First-principles data

* AgGaP2Se5S (P1): LDA (remark: doubtful: it includes the strain energy of another functional's geometry) mixing energy relative to AgGaP$_{2}$S$_{6}$ and AgGaP$_{2}$Se$_{6}$ in the C2 structure 2.069 meV atom⁻¹